## Co3Al2Ge (space group Cmmm)
DFT (PBEsol) results
formation energy: -0.48 eV per atom

## Ba3Ca3Bi2SbH3 (space group R32)
r²SCAN+rVV10 results
remark: doubtful: it includes the strain energy of another functional's geometry
formation energy: -0.97 eV per atom

## CaCu2GaSi (space group I4mm)
DFT (PBEsol) results
formation energy: -0.38 eV per atom

## LaMoGeN (space group P4/nmm)
r2SCAN meta-GGA results
formation energy: -0.79 eV per atom

## Sr2TlInBr5Cl (space group P1)
DFT-LDA results
remark: doubtful: it includes the strain energy of another functional's geometry
formation energy: -1.79 eV per atom

## Sr2TaNO3 (space group Cmcm)
SevenNet-0 (machine-learned potential) results
formation energy: -2.57 eV per atom

## AuCu5 (space group P-62m)
MS0 results
remark: doubtful: it includes the strain energy of another functional's geometry
formation energy: -0.02 eV per atom

## LiNiBr4 (space group I-4)
r²SCAN+rVV10 results
remark: not the ground state; doubtful: it relaxed to a cell whose proportions differ from the given one's by over 8%
formation energy: -0.98 eV per atom

## Hf4AlC2Te (space group P-6m2)
HSE06 hybrid DFT results
remark: doubtful: it includes the strain energy of another functional's geometry
formation energy: -0.85 eV per atom

## Hf3Ge (space group Pm-3m)
HSE06 hybrid DFT results
remark: doubtful: it includes the strain energy of another functional's geometry
formation energy: -0.24 eV per atom

## Au2ZnGeTe2Se2 (space group P1)
vdW-DF-C09 results
formation energy: -0.03 eV per atom

## K2NaSb (space group F-43m)
r2SCAN meta-GGA results
formation energy: -0.55 eV per atom